GaO₃Sc [No. 148] by r2SCAN → r2SCAN electronic dielectric constant 4.26
BaPo [No. 225] by r2SCAN → r2SCAN electronic dielectric constant 6.02
zinc-blende AlAs [F-43m] by r2SCAN → r2SCAN electronic dielectric constant 8.20 [measured: electronic permittivity = 8.16 (sphalerite, extrapolated to high frequency)]
IrSeSn [No. 14] by r2SCAN → r2SCAN electronic dielectric constant 18.78
O₉P₂Ti₂ [No. 12] by r2SCAN → r2SCAN electronic dielectric constant 4.20
Cd₃Nb₆O₁₁ [No. 164] by r2SCAN → r2SCAN electronic dielectric constant 9.08
O₅Sc₂Ti [No. 62] by r2SCAN → r2SCAN electronic dielectric constant 4.99
RbNa2NbO4 [I-42m] by r2SCAN → r2SCAN electronic dielectric constant 2.74
Ga₅P₃Se₃ [No. 9] by r2SCAN → r2SCAN electronic dielectric constant 8.23
AuO₄P [No. 15] by r2SCAN → r2SCAN electronic dielectric constant 4.00
Sb₄Se₃Te₃ [No. 11] by r2SCAN → r2SCAN electronic dielectric constant 20.48
BiNbO₆Ti [No. 1] by r2SCAN → r2SCAN electronic dielectric constant 5.51